First-principles data

BiCaSc (I4/mmm) was studied in r2SCAN+rVV10, where its heat of formation equals -0.8 eV per atom.
Within r2SCAN+rVV10, C2Cl4S2 (P21/c) is found to have a heat of formation of 0.0 eV per atom.
Within r2SCAN+U, NiO6ReSr (C2) is found to have a heat of formation of -2.0 eV per atom.
Within r2SCAN meta-GGA, As2O8Zn3 (P21/c) is found to have a heat of formation of -1.5 eV per atom.